Compound; System; Theory; Remark; Magnetic moment (q = +1) [μ_B]
monoclinic HfO2; Al-In pair (Al_Hf–In_Hf); HSE06 hybrid DFT; "the host may rearrange around Al_Hf–In_Hf(+1); a lower state of Al_Hf–In_Hf(+1) may be missing"; 1